Calculated properties

## GaAg₈La₇O₁₆ in R3̄m, #166, spin-paired calculation
B3LYP results
D_calc: 5.87 g/cc

## hexagonal GaYO₃ in P6₃cm, #185
r2SCAN meta-GGA results
D_calc: 5.57 g/cc
energy relative to competing phases: 35 meV atom⁻¹
crystal binding energy relative to isolated atoms: 6.06 eV per atom

## C40 niobium disilicide
r2SCAN meta-GGA results
D_calc: 5.67 g/cc
crystal binding energy relative to isolated atoms: 5.79 eV per atom
density of states at the Fermi level: 0.34 per eV per atom
measured: density = 5.6 g/cm³ (hexagonal)

## Ti₃HfN in Pmn2₁, #31
r2SCAN meta-GGA results
D_calc: 7.18 g/cc
energy relative to competing phases: 53 meV atom⁻¹
crystal binding energy relative to isolated atoms: 5.88 eV per atom
density of states at the Fermi level: 0.59 per eV per atom

## Ca3La2Ag3TiF18 in P1
PBE0 results
D_calc: 5.13 g/cc
energy relative to competing phases: 106 meV atom⁻¹

## WSrO₃ in Pm3̄m, #221
r2SCAN meta-GGA results
D_calc: 8.36 g/cc
crystal binding energy relative to isolated atoms: 6.23 eV per atom
density of states at the Fermi level: 0.258 per eV per atom

## Ta₃SI₃Br₄ in P3m1, #156
rev-vdW-DF2 results
D_calc: 6.98 g/cc
energy relative to competing phases: 10 meV atom⁻¹

## AuBi2 in P-3m1
r²SCAN+D4 results
D_calc: 12.14 g/cc
density of states at the Fermi level: 0.453 per eV per atom